compound  space group  system  method  remark  result
gas-phase dissociative ionization e⁻ + SiEt(OMe)2 → Si(OMe)2 + C2H5⁺ + 2 e⁻  -  -  ωB97M-V//ωB97X-D3(BJ)  not checked against measurements  thermochemical threshold energy at 0 K 9.37 eV
Se-substitutional P in freestanding ML 1T-ZrSe₂  -  -  rev-vdW-DF2  a shallow level, mostly set by the cell's size; depends on the cell's size; one charge is never the lowest in HSE06 (negative U); such values missed their lab check  transition level above valence band (0/-1) 0.16 eV; transition level below conduction band (0/-1) 0.30 eV; transition level relative to the vacuum level (0/-1) -5.60 eV
silicon-I  -  nickel at a substitutional site, with the pure elements as reservoirs  r2SCAN with HSE06 band edges  not checked against measurements  formation energy with Fermi level in mid gap 1.80 eV; most stable charge with Fermi level in mid gap 0.00 e
2H-WSe2  P63/mmc  interstitial H next to interstitial H, 2H polytype, at the measured lattice, charge 0, Ci but nearly C2h symmetry  RPBE  -  bond length H-H (at the defect) 0.754 Å